{"formula": "organosilicate glass (SiCOH) with one methyl group to each Si (modelled as Si22C22O33H66)", "case": "one He atom", "xc": "PBE0-D3(BJ) on r2SCAN+rVV10 geometries", "remark": "not checked against measurements; the glass is a bond-switching model", "binding energy at the deepest site in the host (free gas as zero, negative if bound, median across 5 cells) [eV]": -0.04}
{"formula": "densified a-SiO2", "case": "one Kr atom", "xc": "r2SCAN+rVV10", "remark": "not checked against measurements; the glass is a bond-switching model", "binding energy at the deepest site in the host (free gas as zero, negative if bound, median across 5 cells) [eV]": 0.23, "ΔE_sol with ZPE (most stable site, relative to the free gas, < 0 if bound, median of 5 cells) [eV]": 0.25}
{"formula": "organosilicate glass (SiCOH) with two methyl groups to three Si (modelled as Si27C18O45H54)", "case": "one HF molecule", "xc": "PBE0-D3(BJ) on r2SCAN+rVV10 geometries", "remark": "not checked against measurements; the glass is a bond-switching model", "binding energy at the deepest site in the host (free gas as zero, negative if bound, median across 5 cells) [eV]": -0.49}
{"formula": "non-crystalline GeS2", "case": "one H2 molecule", "xc": "r2SCAN+rVV10", "remark": "not checked against measurements; a learned potential made the glass", "binding energy at the deepest site in the host (free gas as zero, negative if bound, median across 5 cells) [eV]": -0.10, "ΔE_sol with ZPE (most stable site, relative to the free gas, < 0 if bound, median of 5 cells) [eV]": -0.05}